Within PBEsol, Sr4Li4Cu3AgO8 (Pm, monoclinic) is found to have a conduction-band effective mass of 1.18 m_e.

The (10-10) surface plane of Pd2NiAu (R-3m, rhombohedral) (film 4.8 angstroms in thickness) was studied in HSE06, where its magnetic moment per atom equals 0.45 Bohr magnetons per atom.

Within PET-OMAD-S (machine-learned potential), Sc4As2PS (Imma, orthorhombic) is found to have a ΔE_f of -1.64 eV/atom.

Within r2SCAN, Co4PdAl5 (P4/mmm, tetragonal) is found to have a density of electronic states g(E) within roughly 0.2 eV on either side of the Fermi level of 0.303 states/eV per atom.

Within HSE06, Bi substituting for Se (site 1 of 3) in a sheet of Hf2PtS3Se3 (1 in 9) (remark: doubtful) is found to have a net magnetic moment of the simulation cell (spin only) of 0.000 Bohr magnetons and a largest local spin magnetic moment μ_spin of 0.000 Bohr magnetons.

Within HSE06, H on the O site (site 1 of 2) in CdBi2PbO6 (R3, rhombohedral) (site fraction 1/24) (remark: doubtful: the cells may differ in a second way, such as a distortion that only some of them made, so their differences needn't come from the stated change) is found to have a unit-cell edge length a of 6.031 Å, a unit-cell edge length c of 15.17 Å and an atomic volume change ΔΩ/Ω_0 of 1.172 %.

Cu2In2Sb (C2/m, monoclinic) was studied in PBEsol, where its density of electronic states g(E) within roughly 0.2 eV on either side of the Fermi level equals 0.354 states/eV per atom, its Hill-averaged shear modulus G_H equals 14.65 GPa, its E_VRH equals 41.01 GPa, its VRH Poisson's ratio equals 0.400, its v_L (polycrystal) equals 3.342 km s⁻¹ and its aggregate shear-wave velocity V_S equals 1.363 km s⁻¹.

Within HSE06, the (10-10) surface plane of MgRh3In2 (P-3m1, trigonal) (film 7.7 angstroms in thickness) (remark: doubtful: it includes the strain energy of another functional's geometry) is found to have a γ_surf of 1.92 J m⁻².

Within rVV10, V2O5 (P21/c, monoclinic) is found to have a conduction-band effective mass of 0.96 m_e.

A neutral vacancy on the Co sublattice in YCo2Si2 (I4/mmm, tetragonal) (simulation box of 25 atoms) was studied in PBEsol, where its density of electronic states g(E) within roughly 0.4 eV on either side of the Fermi level equals 0.569 states/eV per atom.

Within HSE06, a neutral B interstitial defect in LaMnSiN (P4/nmm, tetragonal) (32-atom simulation cell, with respect to the elemental phases) (remark: doubtful: it includes the strain energy of another functional's geometry) is found to have a formation enthalpy of 1.02 eV.

The (11-20) surface of Mn4AlSnC2 (P-6m2) (5.9 Å film) was studied in HISS (remark: not the ground state), where its density of electronic states g(E) within roughly 0.2 eV on either side of the Fermi level equals 0.297 states/eV per atom, its degree of spin polarisation around E_F equals 2.99 % and its largest local spin magnetic moment μ_spin equals 3.466 Bohr magnetons.

Mg2Y3Sc (P4/mmm, tetragonal) was studied in r2SCAN, where its unit-cell edge length a equals 3.714 Å, its unit-cell edge length c equals 12.30 Å, its ρ_calc equals 3.525 g/cm³, its mean distance to the closest neighbouring atom equals 3.324 Å and its min. internuclear distance equals 3.314 Å.

Au5Cu4Ga2 (C2/m, monoclinic) was studied in PET-OMat-S (machine-learned potential), where its Hill-averaged shear modulus G_H equals 19.24 GPa, its E_VRH equals 54.79 GPa, its VRH Poisson's ratio equals 0.424, its v_L (polycrystal) equals 3.290 km s⁻¹, its aggregate shear-wave velocity V_S equals 1.196 km s⁻¹ and its elastic Debye temperature θ_D equals 162.3 K.

As4Te3S3 (Cm, monoclinic) was studied in MGGAC (remark: doubtful), where its hole effective mass (harmonic mean over directions) equals 0.819 m_e.

Within r2SCAN, Ta4TiVO12 (Cm) is found to have a density of electronic states g(E) within roughly 0.4 eV on either side of the Fermi level of 0.275 states/eV per atom, a degree of spin polarisation around E_F of 33.91 %, a largest local spin magnetic moment μ_spin of 2.395 Bohr magnetons and a formation energy referenced to the Cm phases of Ta2TiO6 and Ta2VO6 of -1.445 meV per atom.